fluorinated wurtzite ZnO(10-10), with 11.9 F per nm², surface Zn atom (bonded to 2 O and 2 F; 1.2 Å below the surface's top heavy atom; one of 4 alike) by r2SCAN ΔSCF on r2SCAN+rVV10 geometries (remark: its lab check passed, but had no case like this; the surface is metastable, as it has a lower form) => XPS chemical shift of Zn 2p3/2 from the substrate component 0.27 eV, initial-state contribution to the Zn 2p3/2 core-level shift relative to the substrate peak -0.48 eV, ΔBE_final(Zn 2p3/2) vs. substrate peak 0.75 eV
amorphous InGaZnO4 with 6.9 OH per nm², surface Zn atom (bonded to 4 O; 1.9 Å below the adsorbate-free surface's top heavy atom) beside reacted TaCl5 (split into Cl4Ta (on In and O) and Cl (on Ga)), coverage 0.86 per nm² by r2SCAN ΔSCF on r2SCAN+rVV10 geometries (remark: its lab check passed, but had no case like this; one small patch, and a learned potential made the glass; the surface is metastable, as it has a lower form; other products may be lower) => XPS chemical shift of Zn 2p3/2 from the substrate component 0.36 eV, initial-state contribution to the Zn 2p3/2 core-level shift relative to the substrate peak 0.23 eV, ΔBE_final(Zn 2p3/2) vs. substrate peak 0.13 eV